First-principles data

[HSE06] BiSb₃Te₆ (Cm), Pb at the Bi position (Pb_Bi): transition level above valence band (0/-1) = 0.00 eV, transition level below conduction band (0/-1) = 0.52 eV
[HSE06] CsRb2CdH5 (I4/mcm), H vacancy, site 4c at 0 0 0 (remark: further charges may be stable): transition level above valence band (+1/0) = 2.62 eV, transition level below conduction band (+1/0) = 1.17 eV
[DD-RSH-CAM] BiCuW2O8 (P-1), O vacancy, site 2i at 0.5 0.73 0.92: transition level above valence band (+2/+1) = 1.49 eV, transition level below conduction band (+2/+1) = 1.73 eV, transition level above valence band (-1/-2) = 2.47 eV, transition level below conduction band (-1/-2) = 0.75 eV
[HSE06] Ca₂Ge₇O₁₆ (P-4b2), O self-interstitial (Oᵢ): transition level above valence band (+2/+1) = 1.00 eV, transition level below conduction band (+2/+1) = 4.10 eV, transition level above valence band (+1/0) = 1.73 eV, transition level below conduction band (+1/0) = 3.37 eV, transition level above valence band (0/-2) = 3.05 eV, transition level below conduction band (0/-2) = 2.06 eV
[HSE06] PrOBr (praseodymium oxide bromide) (P4/nmm), H interstitial (Hᵢ) (remark: 4f levels left out): transition level above valence band (+1/-1) = 3.63 eV, transition level below conduction band (+1/-1) = 1.90 eV
[r²SCAN with HSE06 band edges] Ba₂BN₂F (Pnma), K at the Ba position (K_Ba), Wyck. 4c, x/a = 0.18, y/b = 0.25, z/c = 0.51 (remark: further charges may be stable): transition level above valence band (0/-1) = 0.75 eV, transition level below conduction band (0/-1) = 2.94 eV
[HSE06] TiGeO₄ (Cmmm), Nd at the Ti position (Nd_Ti) (remark: 4f levels left out): transition level above valence band (+1/-1) = 0.59 eV, transition level below conduction band (+1/-1) = 2.31 eV
[DD-RSH-CAM] Cu₃GaAl₂Se₆ (C2), N at the Se position (N_Se), Wyck. 4c, x/a = 0.08, y/b = 0.38, z/c = 0.67: transition level above valence band (0/-1) = 0.96 eV, transition level below conduction band (0/-1) = 1.64 eV
[r²SCAN with HSE06 band edges] ZnWO4 (P2/c), interstitial O (remark: further charges may be stable): transition level above valence band (+1/0) = 1.40 eV, transition level below conduction band (+1/0) = 2.99 eV, transition level above valence band (0/-2) = 3.19 eV, transition level below conduction band (0/-2) = 1.19 eV
[HSE06] BaAu₂SnS₄ (C222₁), K at the Ba position (K_Ba): transition level above valence band (0/-1) = 0.05 eV, transition level below conduction band (0/-1) = 1.43 eV
[r²SCAN+rVV10 with HSE06 band edges] C₆H₄CsNO₃ (P2₁/c), S at the O position (S_O), atomic position 4e: 0.3, 0.07, 0.97: transition level above valence band (+1/0) = 0.79 eV, transition level below conduction band (+1/0) = 2.98 eV
[r²SCAN with HSE06 band edges] La6MoO12 (R-3), O vacancy, site 18f at 0.04 0.18 0.89 (remark: further charges may be stable): transition level above valence band (+2/+1) = 2.52 eV, transition level below conduction band (+2/+1) = 1.20 eV